formula	space group	case	theory	result
Fe₂AgMg₃	P4/mmm	-	EAM (force field)	V/N 17.6 Å^3/atom
SrO2	Pnma	+1.6% biaxial strain in the (001) plane, other dimensions held	PBEsol	median energy of optical excitations 9.487 eV; energy difference ΔE with respect to the unstrained lattice 3.973 meV per atom; mean biaxial stress (tension positive) 2.498 GPa